Calculated properties

crystal & symmetry & method & mean density of states in a window of roughly ±0.2 eV centred on EF [states/eV per atom] \\
\hline
Sc3Sb & Pm-3n & r2SCAN+D3(BJ) & 1.140 \\